Simulation summary

Pt<sub>2</sub>Ni<sub>6</sub>GeSi<sub>7</sub> (Pm), Al substituting for Ni (AlNi) (site 6 of 6), 16.7% Al
functional: AM05
density of states within about 0.4 eV of the Fermi energy: 0.333 states/eV per atom